First-principles data

cubic Ru2MnGa [#225] (lattice fixed to that of Co2MnGa) was studied in PBEsol+DMFT, where its max. long-lived d moment (PM state) equals 2.464 μ_B and its largest instantaneous d-electron local moment equals 2.858 μ_B. Within PBEsol+DMFT, hexagonal NbN (niobium nitride) [#189] is found to have a max. long-lived d moment (PM state) of 0.049 μ_B, a largest instantaneous d-electron local moment of 1.626 μ_B and a mass enhancement m*/m of 1.071. rhombohedral NaFePb2O6 [#146] was studied in PBEsol+DMFT, where its max. long-lived d moment (PM state) equals 2.883 μ_B and its largest instantaneous d-electron local moment equals 3.137 μ_B. Within PBEsol+DMFT, cubic Nb6IrAl [#200] is found to have a max. long-lived d moment (PM state) of 0.107 μ_B, a largest instantaneous d-electron local moment of 1.732 μ_B and a mass enhancement m*/m of 1.102.